DFT results

TiSiC2 [P3m1], P3m1-type order, 12% pairs of dissimilar atoms
functional: MACE-MPA-0 (machine-learned potential)
E_form: -0.18 eV per atom

CrNbSe4 [Cmmm]
functional: r2SCAN
remark: doubtful: it includes the strain energy of another functional's geometry
E_form: -0.67 eV per atom

Ge7C [P-43m]
functional: PBE
E_form: 0.30 eV per atom

In2BAl2N5 [R3m]
functional: PBE
E_form: -0.37 eV per atom

InAlAsSb [P3m1]
functional: revPBE
E_form: -0.24 eV per atom

NaAgClBr [R3m]
functional: MACE-MPA-0 (machine-learned potential)
E_form: -1.14 eV per atom

Sn3As4 [Fd-3m]
functional: PBE
E_form: 0.13 eV per atom

MnNiP2 [P-3m1]
functional: SevenNet-l3i5 (machine-learned potential)
E_form: -0.47 eV per atom